{"formula": "layered hexagonal (held flat) AlN with Ca on 16.7% of the cation sites and Ta on 8.33% of the cation sites", "case": "stress-free, one quasi-random Al36Ca8Ta4N48 cell", "xc": "HSE06 on r²SCAN+rVV10 geometries", "remark": "not checked against measurements", "VBM relative to wurtzite, aligned at the anions [eV]": 0.29, "CBM relative to wurtzite CBM (aligned at the anions) [eV]": -0.49}